| Formula | Symmetry | Case | experiment | Theory | Remark | Result |
|---|---|---|---|---|---|---|
| NdAlH6 | R-3m | - | - | PBEsol+U+SOC | not the ground state | calculated band gap 2.07 eV |
| InAl6P7 | R3m | +1% uniaxial strain parallel to [11-20] | - | SevenNet-l3i5 (machine-learned potential) | - | volume 21.6 Å³ per atom |
| stannite-type copper zinc silicon sulfide | - | +1.6% biaxial (110) strain at constant perpendicular cell length | unstrained Cu2ZnSiS4 (α, orthorhombic): band gap = 3.04 eV | hybrid DFT (HSE06) | - | calculated band gap 2.41 eV |
| CsRb2CoO4 | I-4m2 | - | - | DFT (PBEsol) | doubtful: two programs disagree under PBEsol | largest spin moment on one atom 1.855 μB |